{"formula": "YPt5AlGa", "sg": "Fmm2", "xc": "PET-OMAD-S (machine-learned potential)", "YPt₅Al₂–YPt₅Ga₂ mixing energy (I4/mmm endmembers as reference) [meV atom⁻¹]": 1.421}